Calculated properties

* InAs in F-43m, in uniaxial strain normal to (100), lateral lattice held: r2SCAN true stress σ at a tensile strain of 36% 15.4 GPa, true stress σ at a tensile strain of 39% 15.4 GPa, true stress σ at a tensile strain of 42% 15.3 GPa, true stress σ at a tensile strain of 45% 15.1 GPa
* amorphous oxide with a metal composition of In:Ga:Zn = 3:2:1, O atom (bonded to 1 In, 1 Ga and 1 Zn; 2.63 Å from the defect) at an O vacancy holding one H (charge +1; as H on metal; the missing O was bonded to 1 In and 2 Ga; nearest metals Ga at 1.7 Å, Ga at 2.1 Å, In at 2.5 Å, Ga at 3.0 Å and Zn at 3.6 Å): r2SCAN (remark: such values missed their lab check; a learned potential made the glass) ¹⁷O C_Q 5.90 MHz, quadrupole asymmetry parameter η 0.12
* Mo (molybdenum) in Im-3m, C_i–S_Mo defect pair, supercell of 108 sites, d_pair = 3.69 Å, no host neighbors in common, CN(C–Mo) = 6: RPBE on rescaled r²SCAN geometries (remark: not checked against measurements; the interaction reaches far, so further shells and periodic images may matter) binding energy E_b (positive values indicate an attractive interaction) 0.215 eV
* wurtzite-phase AlN (0001) layer between two grounded Ru (0001) contacts, 8 cation planes thick, hcp Ru strained to fit the film, abrupt single-domain model, with 2/3 N added for each outermost cation at its top interface, polarized away from the top interface: LDA on r²SCAN+rVV10 geometries (remark: not checked against measurements; sensitive to the k-mesh in the reference capacitor) top-contact Schottky barrier for electrons minus that of the stoichiometric contact -1.14 eV
* clean iridium (111) surface, ordered monolayer of the alkyne C6H10 (R-C≡CH → RCC* + ½ H2, R = butyl), 4.49 × 10¹⁴ molecules/cm², 2 per cell: r²SCAN+rVV10 on rev-vdW-DF2 geometries (remark: this kind of calculation missed its lab check; such changes were mostly too negative) ΔWF upon coating -2.28 eV
* the second transition state in the aqueous cleavage of the Si-Si bond of Si(OH)3-SiF3 (a cluster model of silicon) by water, 3 further explicit waters, in pure water, associative path; at this point: Si-Si breaks and H transfer: ωB97M-V/SMD//B3LYP-D4 Si-Si Wiberg bond order (bond to the leaving group) 0.30, IAO charge on the central Si atom 1.82 e, IAO charge on the leaving Si 1.13 e
* wurtzite aluminium nitride, S_N-Mg_Al associate, charge 0, atom: Al with 3 N at 1.85 to 1.87 Å and 1 S at 2.19 Å, 2.2 Å from the defect: HSE06 ΔSCF on r²SCAN geometries (remark: such values missed their lab check, which had only other elements) Al 2p core-level binding energy shift from the defect-free crystal 0.21 eV
* monoclinic zirconium(IV) oxide in P21/c, Fe_i, charge state +3, 3 unpaired electrons, free-carrier scattering neglected, defect concentration 1 × 10²⁰ cm⁻³: PBEsol (partly with r²SCAN force constants) + T-matrix and Boltzmann transport (remark: the same calculation in r2SCAN missed its lab check on dopants that give free carriers; the defect's scattering is probably a little low; leaves out scattering by the defect's spin or reorientation; the host's anharmonic force constants fit less well than usual) average phonon-defect scattering rate at 1.5 THz due to force-constant changes only 5.1 ns⁻¹, average phonon-defect scattering rate at 2 THz due to force-constant changes only 14 ns⁻¹, average phonon-defect scattering rate at 3 THz due to force-constant changes only 58 ns⁻¹, average phonon-defect scattering rate at 4 THz due to force-constant changes only 120 ns⁻¹, average phonon-defect scattering rate at 6 THz due to force-constant changes only 160 ns⁻¹, average phonon-defect scattering rate at 8 THz due to force-constant changes only 190 ns⁻¹
* amorphous Ga-Zn mixed oxide with a molar Ga-to-Zn ratio of 1:1, Ga atom (with a share of the trapped electrons; neighbours O at 1.81, 1.86 and 1.88 Å; nearest metal Zn at 2.60 Å; 1.24 Å from the defect) at an O vacancy (charge 0; the missing O was bonded to 2 Ga and 1 Zn; nearest metals Ga at 1.2 Å, Ga at 1.6 Å, Zn at 2.1 Å, Zn at 2.8 Å and Ga at 3.2 Å): r2SCAN (remark: such values missed their lab check; a learned potential made the glass; the sign means little, as η is near 1) ⁷¹Ga quadrupolar coupling constant C_Q -11.7 MHz, quadrupole asymmetry parameter η 0.93
* amorphous CaMgSi2O6, reaction Mg-O + NH3 → Mg-NH2 + H-O of one molecule with one Mg-O bond, at one 1.96 Å bond picked as typical, with the attacked Mg bonded to 4 O, and the leaving O to 1 Si, 1 Mg and 1 Ca at angles of 104° and 127° to the bond: r²SCAN on r²SCAN+rVV10 geometries (remark: barely checked against measurements; a learned potential made the glass; other bonds change too; probably about 0.2 eV too low, to judge by coupled cluster on molecules; the search is unsure in glasses with a metal; includes the molecule's move from another atom, where it may react more easily; the attacked bond doesn't fully break) activation energy relative to the molecule's lowest-energy state next to the bond 1.70 eV
* gas-phase ligand-exchange intermediate (reactants WHF5 + AlH3, products WH2F4 + AlH2F), spin multiplicity 1, containing both the breaking and the forming bonds: ωB97M-V//ωB97X-D3(BJ) (remark: not checked against measurements) enthalpy at 298 K with respect to the infinitely separated reactants -171.8 kJ mol⁻¹
* hydroxylated monoclinic HfO2(-111), with 2.3 terminal OH, 2.3 bridging OH and 2.3 H2O per nm², Cl atom (in Cl4Si2; bonded to Si; one of 4 alike) of reacted Si2Cl6 (split into Cl4Si2 (on O) and 2 × Cl (on Hf)), coverage 0.76 per nm²: r²SCAN on r²SCAN+rVV10 geometries (remark: other products may be lower) Bader effective charge of chlorine in the ground state -0.73 e, Bader charge on core-ionised Cl, counting the hole's positive charge 0.02 e, number of electrons gained by the adsorbate on core-hole formation from Bader analysis, which overestimates the charge transfer 0.15, max–min spread in initial-state Cl 2p3/2 chemical shifts among like atoms 0.46 eV
* amorphous SiO2 with a surface OH concentration of 4.1 × 10¹⁴ cm⁻², etch step (*O)3Si(OH) + HCl(g) + H2O(g) → (*O)3SiCl + H2O(g) + H2O(g) (HCl replacing OH, with H2O as the proton's relay), Si site with initial Si–O bond lengths of 1.59, 1.61, 1.64 and 1.65 Å, cell area 1.45 nm²: transition-state theory on ωB97M-V//r²SCAN+rVV10 (remark: r2SCAN+rVV10 missed its lab check on barriers; a higher saddle may lie on the way; one patch of a glass that a learned potential made; one site of one small amorphous model; the products lie above the transition state; the saddle covers only a later part of the step; the surface is metastable, as it has a lower form) log10 of the surface reaction rate constant in s⁻¹ at 25 °C, from the adsorbed state -7.8, log10 of the surface reaction rate constant in s⁻¹ at 250 °C, from the adsorbed state 0.7, log10 of the surface reaction rate constant in s⁻¹ at 600 °C, from the adsorbed state 5.2
* Si(OH)F2-OSiH3 cluster model of SiO2 in the second intermediate state of silicon–oxygen bond scission by OH⁻ in water, 6 further explicit waters, etchant at 1 mol/L, associative path; at this point: adduct: ωB97M-V/SMD//B3LYP-D4 bond order (Wiberg) of the Si–O linkage to the departing fragment 0.67, IAO charge on the central Si atom 1.93 e, IAO charge on the leaving O -1.03 e
* TiAl3 (titanium trialuminide) in I4/mmm, bound I–vacancy pair, with the vacancy on the Al site,, lowest-energy Al site: PBEsol on rescaled r²SCAN geometries (remark: not checked against measurements; the lowest interstitial has a host atom off its site, which may take a high barrier to reach; a lower, broken-up form of the interstitial isn't counted; includes the vacancy's move to another kind of site) log₁₀(N_vac/N_host) for a trapped I fraction of 0.5 at T = 100 °C -74.3, log₁₀(N_vac/N_host) for a trapped I fraction of 0.5 at T = 400 °C -41.3, log₁₀(N_vac/N_host) for a trapped I fraction of 0.5 at T = 800 °C -26.0
* gaseous GeF2(OH), name: difluoro(hydroxo)germanium: binary-encounter-Bethe (BEB) theory on G0W0 levels//ωB97X-D3(BJ) (remark: not checked against measurements) electron collisional ionisation rate coefficient in a Maxwellian plasma with kT_e = 2 eV 5.5e-17 m³/s, electron collisional ionisation rate coefficient in a Maxwellian plasma with kT_e = 3 eV 6.2e-16 m³/s, electron collisional ionisation rate coefficient in a Maxwellian plasma with kT_e = 5 eV 5.4e-15 m³/s, electron collisional ionisation rate coefficient in a Maxwellian plasma with kT_e = 10 eV 3.6e-14 m³/s
* amorphous In-Ga oxide (In:Ga = 1:5), O atom (bonded to 2 In and 1 Ga; 2.53 Å from the defect) at interstitial H (charge -1; as a hydroxyl; nearest metals Ga at 2.3 Å, Ga at 2.7 Å, Ga at 2.7 Å, Ga at 2.7 Å and In at 2.8 Å): LAK on r²SCAN geometries (remark: such values missed their lab check; a learned potential made the glass; metals trap two of the electrons, and in HSE06 such forms are almost never as stable as charge +1; includes a lasting rearrangement of the glass) ¹⁷O C_Q 4.23 MHz
* zinc-blende SiGe in F-43m, Cd on Si's site, an ordered alloy, charge 0, spin 1, about C3v symmetry, nucleus: Si with 4 Ge at 2.38 to 2.41 Å, 2.38 Å from the atom with the most spin, mean of 6 alike: r²SCAN on HSE06 geometries (remark: the ground state is unsure; probably depends on the cell's size) local spin population from Voronoi analysis 0.031 electrons
* h-boron nitride, Mg_B-C_N associate, at the measured lattice, charge +1, spin 1/2, about Cs symmetry, nucleus: N with 2 B at 1.44 Å and 1 Mg at 2.01 Å, with the most spin, mean of 2 alike: r²SCAN on HSE06 geometries (remark: in a test radical the isotropic part was over 25% off the all-electron value) a_iso(¹⁴N) 59.3 MHz, dipolar hyperfine coupling T of ¹⁴N (A∥ = A_iso + 2T) 23.8 MHz
* AlH adsorbed on Al/Cu-terminated η2-CuAl(001) (axes b < c < a): optB88-vdW//rev-vdW-DF2 (remark: the same calculation in rev-vdW-DF2 missed its lab check) reaction energy for formation from Al(s) and H2(g) -0.37 eV
* AlSb in F-43m, interstitial Fe, charge +1, 3 unpaired electrons: r2SCAN minimum principal value of the onsite force-constant tensor Φ_ii of the iron atom 1.6 eV/Å², intermediate principal on-site spring constant k_mid of iron 1.6 eV/Å², on-site force constant of Fe along the stiffest direction 2.7 eV/Å²
* WN (tungsten mononitride) in Pm-3m, Os_N: r2SCAN net Bader charge of osmium 0.43 e, local magnetic moment on Os 0 μB, defect relaxation volume 7.2 Å^3, nearest Os–N separation 2.10 Å
* Si-doped polar orthorhombic Hf0.75Zr0.25O2 (Pca2₁) with Si on 6.25% of cation sites, unstressed, one Hf23Zr7Si2O64 SQS, uniform polarization inversion, polar → tetragonal → reversed polar: PBEsol (remark: not checked against measurements; the tetragonal structure is distorted) energy barrier for polarization reversal 25.4 meV per formula unit, energy of the polarization-reversed state with respect to the starting state, for a fixed dopant arrangement 5.8 meV per formula unit, spontaneous polarisation along c, taken as half the switched charge 43.1 μC/cm2
* Sn substituting for Ir at the Σ3 (112)[1-10] symmetric tilt grain boundary in IrAl with the CsCl structure, 1 solute atom per 0.88 nm²: PBEsol (remark: not checked against measurements) Rice-Wang ΔW_sep per solute, most favorable free-surface site on either side of the fracture (< 0 embrittling) -4.51 eV
* 2L GeI2 with antiparallel AbC-AcB stacking order, stacking written from the bottom layer up, anion sites capitalized: optB86b-vdW (remark: not checked against measurements) calculated E_gap 2.1 eV
* amorphous phase of MgAl2O4, one H2 molecule: transition-state theory on PBE0-D3(BJ) on r²SCAN+rVV10 geometries (remark: not checked against measurements; a learned potential made the glass; uncertain by an order of magnitude or more; a real film may be far more permeable; in some cells a lower path may be missing) log10 P (P in mol m⁻¹ s⁻¹ Pa⁻¹, dilute gas, 25 °C, median of 5 cells) -44.9, log10 P (P in mol m⁻¹ s⁻¹ Pa⁻¹, dilute gas, 200 °C, median of 5 cells) -33.3, log10 P (P in mol m⁻¹ s⁻¹ Pa⁻¹, dilute gas, 400 °C, median of 5 cells) -27.4
* W atom dissolved interstitially in amorphous W64B20N16, inserted into the largest voids, then relaxed, average over sites: r2SCAN (remark: this method missed its lab check; a learned potential made the glass; other atoms move most in some hops; single hops understate the barrier to diffusion) migration barrier of the lowest-energy single hop, relative to its starting site 2.42 eV, saddle-point energy of the lowest-barrier hop relative to bulk W 3.17 eV
* biaxially strained GaAs(110) (−3.0% in plane, otherwise clean), reaction H* + H* → H2(g) (recombinative desorption) at two bonded surface atoms (Ga-H and As-H), lateral cell area of 1.27 nm²: transition-state theory on r²SCAN+rVV10 (remark: this method missed its lab check on barriers; a higher saddle may lie on the way) log₁₀ of the first-order rate constant for barrier crossing at 400 °C, in s⁻¹ 3.6, log₁₀ of the first-order rate constant for barrier crossing at 550 °C, in s⁻¹ 5.4, log₁₀ of the first-order rate constant for barrier crossing at 700 °C, in s⁻¹ 6.6
* ordered Hf0.5Zr0.5O2 in Pc, V_O-Mg_Hf associate, on the O sublattice with 2 Hf and 1 Zr neighbours, average bond length 2.11 Å, total magnetization 0 μB for q = 0 and 1 μB for q = -1: HISS (remark: such values missed their lab check) vertical photoluminescence energy for electron capture at charge 0 0.23 eV, Franck-Condon photoionization energy for electron release from charge -1 2.64 eV
* SiGe (F-43m) at a substitutional Cd doping level of 3.7×10²⁰ cm⁻³ (Ge-site dopant fraction x = 1.56%), ordered alloy, periodic dopants in charge state q = 0, undoped lattice parameters from r2SCAN, w/o SOC: r2SCAN (remark: not checked against measurements; its carriers are neither clearly free nor bound) energy shift of the bottom of the conduction band on doping, with the cores of the host atoms lined up 0.039 eV, CBM spectral weight 98 %, Cd contribution to the conduction band minimum 0.5 %
* N-substituted o-ZrO2 (Pca2₁, polar) with N on 3.12% of anion sites and compensating vacancies on 1.56% of O sites, lattice-matched to the (111) plane of the polar phase at -2% biaxial strain, in its own lowest-energy orientation, Zr32O61N2 supercell: r²SCAN+rVV10 average effective coordination number of Zr 6.7, mean Zr bond length 2.133 Å, average effective coordination number of O 3.4, mean O bond length 2.133 Å, average effective coordination number of N 3.9, mean N bond length 2.121 Å
* TaCl/Al-terminated Al3Ta(110) with an I precoverage of 2.9 nm⁻², lateral cell area: 1.4 nm²: RPBE//rev-vdW-DF2 (remark: the same calculation in rev-vdW-DF2 missed its lab check on clean surfaces; an adsorbed state may be short-lived) formation energy referenced to solid Ta and gas-phase HCl and H2 -0.37 eV, adsorption energy relative to that on the clean surface (positive = destabilized) -0.15 eV